With PET-OMAD-S (machine-learned potential), we obtain for a zinc substitutional on cadmium (site 1 of 2) in orthorhombic ordered Mg0.25Cd0.75Te [Amm2] (sublattice concentration 1/12) a ΔE_sub of 0.00 eV.
With MACE-MPA-0 (machine-learned potential), we obtain for Y2AlN3 [C2/m] a VRH shear modulus G of 85.63 GPa, an isotropic Young's modulus in the Voigt–Reuss–Hill (VRH) scheme of 216.3 GPa, a Poisson's ratio from the Hill-averaged bulk and shear moduli of 0.263, a longitudinal acoustic velocity (polycrystalline average) of 7.164 km/s, a polycrystalline shear wave velocity of 4.062 km/s and an elastic-constant Debye temperature TD of 569.5 K.
Calculations on the (101) surface of Hf4SiP [P4/mcc] (6.0 Å film) with r2SCAN+SOC yield a DOS within ~0.2 eV of EF of 0.688 states/eV per atom.
Calculations on a hydrogen substitutional on oxygen in scheelite-type yttrium orthovanadate (H doping level: 12.5%) with PBEsol yield a total spin magnetic moment of the cell of 1 Bohr magnetons and a largest local spin magnetic moment μ_spin of 0.653 Bohr magnetons.
Calculations on trigonal GeSe11Ta6 [P3] (far configuration) with SG4 yield a DOS within ~0.4 eV of EF of 0.646 states/eV per atom.
With PBEsol+DMFT, we obtain for a manganese substitutional on cobalt (site 1 of 7) in trigonal Co7Ru5 [P3m1] (Mn doping level: 4.76%) a largest screened d-shell local moment in the paramagnetic phase of 2.670 Bohr magnetons and a maximum equal-time d-shell moment of 3.184 Bohr magnetons.
With PBEsol, we obtain for neutral antisite hafnium on the niobium sublattice (site 1 of 3) in triclinic C4HfNb5 [P-1] (relative to the pure elements, supercell of 30 atoms) (remark: doubtful: it relaxed to a cell whose proportions differ from the given one's by over 8%) a formation enthalpy of -0.23 eV.
Calculations on orthorhombic Al2Cu2Pt3Ru [Fmmm] with BEEF-vdW yield a calculated band gap Eg of 0.00 eV.
Calculations on neutral antisite arsenic on the sulfur sublattice in cubic AsCu3S4 [P-43m] (relative to the pure elements, supercell of 32 atoms) with BEEF-vdW (remark: doubtful: it includes the strain energy of another functional's geometry) yield a formation enthalpy of 1.18 eV.
Calculations on a neutral missing manganese atom (site 2 of 2) in orthorhombic Cs2Mn3Te4 [Ibam] (36 atoms/cell) with LC-ωPBE (remark: not the ground state; doubtful: the k-mesh, or the interpolation on it, may be too coarse) yield a calculated width of the largest electronic gap close to EF of 3.812 eV and a calculated gap between the highest occupied and lowest unoccupied levels of 3.812 eV.
With HSE06, we obtain for a neutral missing gallium atom (5-fold site) in tetragonal ordered CaRh2In0.5Ga1.5 [P-4m2] (relative to the pure elements, supercell of 30 atoms) (remark: doubtful: it includes the strain energy of another functional's geometry) a formation enthalpy of 2.96 eV.
With r2SCAN+rVV10, we obtain for a (0 1 0)-oriented surface of monoclinic In2MnNiO6 [P21/c] (10.6 Å slab) a surface formation energy of 1.78 J/m².